Ru(0001) (clean surface), reaction HfCp(NMe2)3 → C11H22HfN3* + H* (by C-H scission; HfCp(NMe2)3 = (cyclopentadienyl)tris(dimethylamido)hafnium) at a full inhibitor layer of butanethiol (bound by BuSH → C4H9S* + ½ H2; 5.7 per nm²), less one molecule per cell,, 1.57 nm² cell, gas at 10 Pa; transition-state theory on optB88-vdW//r2SCAN+rVV10 (remark: not checked against measurements; a higher saddle may lie on the way; a product has no bond to the surface, and might desorb; an unconfirmed saddle; assumes that the H is carried off; with estimated vibrations); lg(r_net / s⁻¹) per site, competing pathways excluded, T = 150 °C: -24.1; lg(r_net / s⁻¹) per site, competing pathways excluded, T = 250 °C: -20.8; lg(r_net / s⁻¹) per site, competing pathways excluded, T = 350 °C: -18.6
a-SiO2 slab with 4.1 surface OH per nm², reaction O-H* + Ru(EtCp)(dmpd) → O-Ru(EtCp)* + Hdmpd (Ru(EtCp)(dmpd) = (2,4-dimethylpentadienyl)(ethylcyclopentadienyl)ruthenium) at a full inhibitor layer of acetic acid (bound by AcOH + OH* → C2H3O2* + H2O; 3.4 per nm²), 1.45 nm² cell, gas at 10 Pa; transition-state theory on rev-vdW-DF2//r2SCAN+rVV10 (remark: not checked against measurements; crowded by its periodic images; from a constrained structure, not a true saddle; one patch of a glass that a learned potential made; the slab has a lower form; with estimated vibrations); lg(r_net / s⁻¹) per site, competing pathways excluded, T = 150 °C: -14.7; lg(r_net / s⁻¹) per site, competing pathways excluded, T = 250 °C: -12.2; lg(r_net / s⁻¹) per site, competing pathways excluded, T = 350 °C: -10.5
bare Cu(111), reaction [CH3S]* + Ru(EtCp)2 → EtCp* + [CH3S]Ru(EtCp)* (Ru(EtCp)2 = bis(ethylcyclopentadienyl)ruthenium) at a full inhibitor layer of methanethiol (bound by MeSH → CH3S* + ½ H2; 6.1 per nm²), 1.48 nm² cell, gas at 10 Pa; transition-state theory on rev-vdW-DF2//r2SCAN+rVV10 (remark: not checked against measurements; a lower path may exist; a product has no bond to the surface, and might desorb; from a constrained structure, not a true saddle; the product can fall back, so it assumes a further step that takes 1 s; the separated products may be too high; with estimated vibrations); lg(r_net / s⁻¹) per site, competing pathways excluded, T = 150 °C: -24.9; lg(r_net / s⁻¹) per site, competing pathways excluded, T = 250 °C: -22.6; lg(r_net / s⁻¹) per site, competing pathways excluded, T = 350 °C: -21.0
W(110) (clean surface), reaction [O]* + Hf(NMe2)4 → NMe2* + [O]Hf(NMe2)3 (Hf(NMe2)4 = tetrakis(dimethylamido)hafnium) at a full inhibitor layer of butanoic acid (bound by nPrCOOH → C4H7O* + O* + ½ H2; 4.0 per nm²), 1.48 nm² cell, gas at 10 Pa; transition-state theory on r2SCAN+rVV10 (remark: not checked against measurements; an upper limit; from a constrained structure, not a true saddle; the final products' energy is unknown; the true top may be higher; with estimated vibrations); lg(r_net / s⁻¹) per site, competing pathways excluded, T = 150 °C: -18.1; lg(r_net / s⁻¹) per site, competing pathways excluded, T = 250 °C: -16.0; lg(r_net / s⁻¹) per site, competing pathways excluded, T = 350 °C: -14.5